Computed values

1. UCoP2 (space group #129): r2SCAN meta-GGA magnetic moment 0.66 μB/atom
2. (NH4)2VOF4·H2O (space group P21/c): r²SCAN+U+rVV10 magnetic moment 0.05 μB/atom
3. V2MoGe6 (space group #21): r2SCAN meta-GGA magnetic moment 0.00 μB/atom
4. CrCoRh4Ga2 (space group P4/mmm): r2SCAN meta-GGA magnetic moment 0.64 μB/atom
5. Ti5MoIn2 (space group #139): r2SCAN meta-GGA magnetic moment 0.00 μB/atom
6. C2H10Cl4CuN2 (space group #14): r²SCAN+rVV10 magnetic moment 0.00 μB/atom
7. MnZrTiSe4 (space group #8): r2SCAN meta-GGA magnetic moment 0.43 μB/atom
8. Pd2OF3 (space group #6): r2SCAN meta-GGA magnetic moment 0.00 μB/atom
9. TaSe2 (space group Pm): r²SCAN+rVV10 magnetic moment 0.00 μB/atom
10. Y3CoSn2 (space group #62): r2SCAN meta-GGA magnetic moment 0.06 μB/atom
11. Ti2CoIr2PdAl2 (space group #115): r2SCAN meta-GGA magnetic moment 0.00 μB/atom
12. Y2Co2Al (space group C2/c): r2SCAN meta-GGA magnetic moment 0.00 μB/atom
13. Na3La2CeS6 (space group #12): r²SCAN+rVV10 magnetic moment 0.08 μB/atom
14. In3UI2Cl6 (space group #12): r²SCAN+U magnetic moment 0.00 μB/atom
15. Al19CrO30 (space group #1): r²SCAN+U magnetic moment 0.06 μB/atom
16. Zr2RuGa3 (space group #194): r2SCAN meta-GGA magnetic moment 0.12 μB/atom